Within PET-OMat-S (machine-learned potential), NiB4 (space group R-3m) (remark: without LO-TO splitting) is found to have a top zone-centre optical mode of 914 cm⁻¹.

Within DFT (PBEsol), Ni5GeAs2 (space group Immm) (remark: without LO-TO splitting) is found to have a top zone-centre optical mode of 308 cm⁻¹.

Within MACE-MPA-0 (machine-learned potential), ZrTiNi2Ge2 (space group R3m) (remark: without LO-TO splitting) is found to have a top zone-centre optical mode of 256 cm⁻¹.

BiCuBa (space group I4_1md) was studied in MACE-MPA-0 (machine-learned potential) (remark: without LO-TO splitting), where its top zone-centre optical mode equals 124 cm⁻¹.